crystal  space group  case  method  remark  result
unpassivated (110) face of rutile-structured TiO2  -  ordered monolayer of the phosphonic acid C2H7O3P (R-PO(OH)2 → RPO3H* + H*, R = ethyl, H* on a surface anion)  BEEF-vdW on rev-vdW-DF2 geometries  this kind of calculation missed its lab check; sensitive to the slab's thickness; at one density or more, not every molecule is bonded to the surface; at one density or more, a proton has passed between the heads, so the equation gives their average form; at one density or more, protons moved, so the layer isn't quite the equation's product  grafting density giving the lowest per-molecule energy (of 2.61, 3.49 and 5.23) 2.61 molecules/nm²
diamond cubic Si  Fd-3m  Se on Si's site, neutral  PBEsol (partly with r²SCAN force constants) + T-matrix  not checked against measurements; rough, as its electronic state depends on the k-points; the force constants are rough; sensitive to a small gap between the defect's levels  lowest resonance frequency of phonon scattering from scattering phase shifts, sharp and broad resonances alike 2.7 THz
OH-terminated monoclinic ZrO2(-111) (4.5 bridging OH nm⁻²)  -  band of the bend of OH bonded to Hf and Zr (the higher in wavenumber of 2 such; one mode per cell) at the reacting site after the step O-H* + HfCl4 → O-HfCl3* + HCl, in-plane cell area of 1.3 nm²  r²SCAN+rVV10  not checked against measurements; the product may have lower forms  integrated IR absorption intensity per cell, polarised along the surface normal 55 km/mol
clean copper (100) surface  -  ordered monolayer of the sulfonic acid C10H5F17O3S (R-SO3H → RSO3* + ½ H2, R = 1H,1H,2H,2H-perfluorodecyl), Γ = 3.16 molecules nm⁻², 1/cell  optB88-vdW on rev-vdW-DF2 geometries  not checked against measurements  reaction energy per molecule relative to the uncoated surface and gas-phase molecules (negative = favorable) -2.60 eV
bare Cu2O(111)  -  C atom (in CH3; bonded to 3 H, and to O of the surface) of reacted AlMe2Cl (split into CH3AlCl (on Cu and O) and CH3O (with O from the slab, with no bond to the surface)), coverage 0.81 per nm²  PBEsol ΔSCF on r²SCAN+rVV10 geometries  its lab check passed, but had no case like this; another termination may be more stable; the surface is metastable, as it has a lower form; other products may be lower; less sure, as electrons probably drifted into a level that the hole pulls down  C 1s BE (vs. E_vac of the adsorbate-free surface, one-point calibration to experiment) 291.60 eV
bare hexagonal La2O3(0001)  -  C atom (bonded to H and 2 C, and to La of the surface) of intact adsorbed acetylacetone (enol), coverage 0.83 per nm²  PBEsol ΔSCF on r²SCAN+rVV10 geometries  not checked against measurements; at best metastable, as a reacted form is lower; a little less sure, as it converged slowly  C 1s XPS chemical shift vs. C bonded to H and 2 C in the free acetylacetone (Hacac) molecule -1.88 eV
amorphous In-Ga-Zn oxide (In:Ga:Zn = 3:1:2)  -  Ga atom (bonded to 4 O; 3.77 Å from the defect) at interstitial H (charge -1; as H on metal; nearest metals Zn at 1.6 Å, Zn at 1.8 Å, Zn at 3.0 Å, Zn at 3.6 Å and Ga at 3.7 Å)  LAK on r²SCAN geometries  such values missed their lab check; a learned potential made the glass; usually not the lowest form at this charge; includes a lasting rearrangement of the glass  ⁷¹Ga quadrupole coupling C_Q (eQV_zz/h) 12.0 MHz
bare rutile SnO2(110)  -  band of the symmetric Hf-O stretch of O bonded to Hf and two Sn (mixed with the skeletal bend at Sn bonded to six O; one mode per cell) at the reacting site after the step HfCl4 → HfCl3* + Cl*, 1.3 nm² cell  r²SCAN+rVV10  such values missed their lab check in r2SCAN+rVV10; the product may have lower forms  ω_harm 647 cm-1